Calculated properties

Within r2SCAN meta-GGA, the P-O pair (P_{Si}–O_{i}) in low quartz (SiO2) (charge +1) is found to have a net Bader charge of one oxygen atom located 0.8 Å from the centre of the defect of -0.82 e, an O QTAIM charge (single atom, 1.8 Å from the defect centre, lower-valued of 2 site types there) of -1.56 e, a Bader charge of one O atom 1.8 Å from the defect center (higher value of the 2 types at that distance) of -0.77 e, a net Bader charge of one oxygen atom located 1.9 Å from the centre of the defect of -1.57 e, a net Bader charge of one oxygen atom located 2.0 Å from the centre of the defect of -1.56 e and a net Bader charge of one silicon atom located 3.0 Å from the centre of the defect of 3.21 e.
Within r2SCAN meta-GGA, interstitial O next to interstitial O in alpha-Al2O3 (R-3c) (charge -2) is found to have an avg. Bader charge (2 O sites, 1.3 Å from defect center) of -1.65 e, a net Bader charge of one oxygen atom located 1.5 Å from the centre of the defect of -0.92 e, a net Bader charge of one aluminum atom located 1.5 Å from the centre of the defect of 2.51 e, an avg. Bader charge (2 Al sites, 1.9 Å from defect center) of 2.50 e, a net Bader charge of one aluminum atom located 2.0 Å from the centre of the defect of 2.50 e and a net Bader charge of one oxygen atom located 2.6 Å from the centre of the defect of -1.66 e.
A surface O atom (bonded to Zr, and to Zr of the adsorbate; accepting an H bond from O; 0.4 Å above the adsorbate-free surface's top heavy atom) beside the adsorbed product of the step O-Zr(NMe2)3* + O3 → O-Zr(NMe2)2(NMeCH2-OOOH)* (earlier: Zr(NMe2)4 binds at O-H and loses NMe2 as HNMe2) on hydroxylated monoclinic ZrO2(-111), with 4.5 bridging OH per nm² (coverage 0.75 per nm²) was studied in r2SCAN on r2SCAN+rVV10 geometries (remark: the product may have lower forms), where its atoms-in-molecules (AIM) charge on O in the ground state equals -1.24 e and its Bader atomic charge q(O) in the core-hole final state, hole charge counted equals -0.77 e.
Within r2SCAN on r2SCAN+rVV10 geometries, a surface O atom (bonded to 3 Hf, and to Hf of the adsorbate; 1.3 Å below the adsorbate-free surface's top heavy atom) beside the adsorbed product of the step O-H* + Hf(OiPr)4 → O-Hf(OiPr)3* + iPrOH on hydroxylated monoclinic HfO2(-111) surface (2.3 terminal OH/nm², 2.3 bridging OH/nm²) (coverage 0.76 per nm²) (remark: the product may have lower forms) is found to have an atoms-in-molecules (AIM) charge on O in the ground state of -1.36 e and a Bader atomic charge q(O) in the core-hole final state, hole charge counted of -0.83 e.
The Hf-vacancy pair (Hf_{In}–V_{Ga}) in InGaZnO4 (P2/m, #10) (Ga and Zn ordered in rows, charge -2, on the In site with 6 O at 2.15 to 2.21 Å, atom: O with 1 Ga at 1.80 Å and 2 Zn at 1.88 to 2.01 Å, 2.2 Å from the defect) was studied in r2SCAN meta-GGA, where its QTAIM atomic charge of O in the ground state equals -1.26 e and its defect-induced change in the Bader charge on oxygen equals 0.04 e.
Ge incorporated on the Y sublattice (Ge_{Y}) in cubic Y2O3 (charge +1, on the Y site with 6 O at 2.25 to 2.33 Å, atom: O with 1 Ge at 1.82 Å and 3 Y at 2.50 to 2.55 Å, 1.8 Å from the defect) was studied in r2SCAN meta-GGA, where its QTAIM atomic charge of O in the ground state equals -1.38 e and its defect-induced change in the Bader charge on oxygen equals 0.09 e.
Within r2SCAN meta-GGA, Al on Ga's site next to a vacancy of Ga in beta-Ga2O3 (C2/m) (charge -3, on the Ga site with 4 O at 1.84 to 1.87 Å, atom: O with 3 Ga at 1.89 to 1.94 Å, 2.0 Å from the defect) is found to have a QTAIM atomic charge of O in the ground state of -1.27 e and a defect-induced change in the Bader charge on oxygen of 0.04 e.
An O atom (bonded to 2 Si and Ti of the surface) of reacted O3 (split into 3 × O (on Si and Ti)) on bare (001) surface of C54-TiSi2 (coverage 0.64 per nm²) was studied in r2SCAN on r2SCAN+rVV10 geometries (remark: the thin slab distorts; the surface is metastable, as it has a lower form; other products may be lower), where its atoms-in-molecules (AIM) charge on O in the ground state equals -1.61 e, its Bader atomic charge q(O) in the core-hole final state, hole charge counted equals -0.99 e and its change in adsorbate Bader electron population from the ground state to the core-hole state (overestimates electron transfer) equals 0.41.
The vacancy-H pair (V_{O}–H_{i}) in sinoite (Si2N2O) (charge -1, atom: O with 2 Si at 1.62 to 1.64 Å, 3.4 Å from the defect) was studied in r2SCAN meta-GGA, where its QTAIM atomic charge of O in the ground state equals -1.65 e and its defect-induced change in the Bader charge on oxygen equals -0.01 e.
Within r2SCAN on r2SCAN+rVV10 geometries, an O atom (in C5H7O; bonded to C, and to Ta of the surface) of reacted acetylacetone (enol) (split into C5H7O (on Ta) and OH (on Ta)) on clean, distorted cubic TaN(100) surface (coverage 0.65 per nm²) (remark: the thin slab distorts; the surface is metastable, as it has a lower form; other products may be lower) is found to have an atoms-in-molecules (AIM) charge on O in the ground state of -1.24 e, a Bader atomic charge q(O) in the core-hole final state, hole charge counted of -0.77 e and a change in adsorbate Bader electron population from the ground state to the core-hole state (overestimates electron transfer) of 0.80.
An O atom (in ClMoO2; bonded to Mo) of reacted MoO2Cl2 (split into ClMoO2 (on Al and N) and Cl (on Al)) on bare, unpassivated (10-10) AlN (coverage 1.08 per nm²) was studied in r2SCAN on r2SCAN+rVV10 geometries (remark: other products may be lower), where its atoms-in-molecules (AIM) charge on O in the ground state equals -0.75 e, its Bader atomic charge q(O) in the core-hole final state, hole charge counted equals -0.49 e and its change in adsorbate Bader electron population from the ground state to the core-hole state (overestimates electron transfer) equals 0.51.
A surface O atom (bonded to 2 Ti and 4 Sr; 3.3 Å below the surface's top heavy atom; one of 12 alike) of hydroxylated tetragonal SrTiO3(001), SrO-ended, with 3.3 OH that bridge two Sr and 3.3 lattice OH per nm² was studied in r2SCAN on r2SCAN+rVV10 geometries (remark: the real surface's full reconstruction is left out; the surface is metastable, as it has a lower form), where its atoms-in-molecules (AIM) charge on O in the ground state equals -1.33 e, its Bader atomic charge q(O) in the core-hole final state, hole charge counted equals -0.83 e and its spread of initial-state O 1s binding-energy shifts over like sites (maximum minus minimum) equals 0.14 eV.
Sr incorporated on the Hf sublattice (Sr_{Hf}) in ordered Hf0.5Zr0.5O2 (Pc, #7) (polar orthorhombic phase, Hf and Zr in alternate (001) planes, charge -2, atom: O with 1 Zr at 1.99 Å, 1 Hf at 2.01 Å and 1 Sr at 2.26 Å, 2.3 Å from the defect) was studied in r2SCAN meta-GGA, where its QTAIM atomic charge of O in the ground state equals -1.31 e and its defect-induced change in the Bader charge on oxygen equals 0.01 e.
Within r2SCAN meta-GGA, Hf incorporated on the Ti sublattice (Hf_{Ti}) in rutile TiO2 (P42/mnm, #136) (charge 0) is found to have an avg. Bader charge (2 O sites, 2.0 Å from defect center) of -1.21 e, an avg. Bader charge (4 O sites, 2.1 Å from defect center) of -1.21 e, an avg. Bader charge (2 Ti sites, 3.0 Å from defect center) of 2.33 e, an avg. Bader charge (4 O sites, 3.5 Å from defect center) of -1.18 e and an avg. Bader charge (3 O sites, 3.6 Å from defect center) of -1.17 e.
An O atom (in O2; bonded to O, and to As of the surface) of reacted O3 (split into O2 (on As and Ga) and O (on Ga)) on bare, unpassivated (110) GaAs (coverage 0.74 per nm²) was studied in r2SCAN on r2SCAN+rVV10 geometries (remark: other products may be lower), where its atoms-in-molecules (AIM) charge on O in the ground state equals -0.51 e.
Within r2SCAN on r2SCAN+rVV10 geometries, an O atom (in CH3O; bonded to C, and to 3 Ta of the surface) of reacted MeOH (split into CH3O (on Ta) and H (on Ta)) on Ta(110) (clean surface) (coverage 0.81 per nm²) (remark: other products may be lower) is found to have an atoms-in-molecules (AIM) charge on O in the ground state of -1.28 e, a Bader atomic charge q(O) in the core-hole final state, hole charge counted of -0.81 e and a change in adsorbate Bader electron population from the ground state to the core-hole state (overestimates electron transfer) of 0.41.